formula, symmetry, system, experiment, method, remark, ionization energy [eV]
indium gallium aluminum arsenide InGaAlAs3, Imm2, "(010)-oriented surface, 6.2 Å film", -, HSE06@PBE, -, 5.4
SnPb3C2Ge2, P3m1, "(11-20) surface, 4.1 Å film", -, DFT-PBE, -, 4.5
bismuth indium selenide BiInSe3, P21/m, "two-dimensional crystal, 2 layers", -, PBE+D3(BJ), -, 5.6
Nb2O5, Pmmn, "(010) surface, 19.3 Å film", Nb2O5 (phase not stated): ionisation energy = 7.79 eV, DFT-r2SCAN, -, 6.1
low cristobalite (silicon(IV) oxide), -, "(100)-oriented surface, 10.2 Å film", SiO2 (amorphous): ionisation energy = 9.4 eV, PBE+D3, -, 7.1
BiSbI3Br3, -, sheet, -, DFT-PBE, doubtful, 6.6
indium gallium sulfide In3GaS4, -, two-dimensional crystal, -, r²SCAN+D4, doubtful, 6.7
Mo2Se3S, -, sheet, -, DFT-HSE06, doubtful, 5.7
gallium sesquioxide, -, "film, in (100) orientation,, about 12 Å thick", -, PBEsol+D3(BJ), -, 7.1
Ge2Si3 (001), C2/m, "10.6 Å film, hydrogen-capped", -, DFT-PBEsol, -, 4.8
Ga3As2Sb (11-20), P3m1, 8.3 Å film, -, LAK, -, 5.0
rutile tin(IV) oxide (001), P42/mnm, 4.9 Å film, SnO2 (P42/mnm): ionisation energy = 8.6 eV, HSEsol, -, 7.5
Ba2CdAs2, Cmc21, "(100) surface, 9.1 Å film", -, DFT-PBEsol, -, 3.5
β-BaZn2As2 (101), -, 7.8 Å film, -, DFT-PBEsol, -, 4.5
In2SeS, Cm, "two-dimensional crystal, 2 layers", -, DFT (LDA), doubtful, 6.0
cubic boron monophosphide (110), -, 9.6 Å film, -, DFT-r2SCAN, -, 5.8
open-framework Si (Si24), Cmcm, "(001) surface, 12.7 Å film, hydrogen-capped", -, DFT-PBE, -, 4.4
In2GaAs3, I-4m2, "(100) surface, 4.2 Å film", -, PBE+D3(BJ), -, 5.0
Ga6Te5Se, -, two-dimensional crystal, -, revPBE+D3(BJ), doubtful, 5.1
K4ZnAs2, R-3m, "(11-20) surface, 5.7 Å film", -, PBEsol+D3(BJ), -, 1.6
trigonal dilithium hexafluorozirconate (10-10), -, 12.9 Å film, -, DFT (LDA), -, 8.9
BiSbSeTe2, -, sheet, -, PBE+D3(BJ), doubtful, 5.2
Ge5Si (010), Imm2, "6.1 Å film, hydrogen-capped", -, PW91, -, 4.7
Sr3Ca2O5, C2/m, "(010) surface, 3.5 Å film", -, DFT-PBE, -, 2.8
copper(II) metasilicate, Pmma, "two-dimensional crystal, 1 layer", -, DFT (LDA), not the ground state, 7.2
Pt2SSe3, Cm, "two-dimensional crystal, 1 layer", -, r²SCAN+rVV10, doubtful, 6.3
Bi4Se5Te, C2/m, "two-dimensional crystal, 1 layer", -, PBE+D3(BJ), -, 5.9
stannous sulfide (010), Pnma, 6.0 Å film, "SnS (Pnma): ionisation energy = 4.71 eV (single crystal, 300 K, XPS)", DFT-PBE, -, 5.0
GeSi3 (001), P2/m, "20.1 Å film, hydrogen-capped", -, DFT-PBEsol, -, 4.3
rock-salt caesium chloride (001), Fm-3m, 10.3 Å film, CsCl (Pm-3m): ionisation energy = 7.71 eV (photoelectric threshold), vdW-DF-C09, -, 5.5
indium(II) telluride, R3m, "two-dimensional crystal, 2 layers", -, vdW-DF-cx, doubtful, 5.2
platinum disulphide, P-3m1, "two-dimensional crystal, 3 layers", -, r²SCAN+rVV10, -, 5.6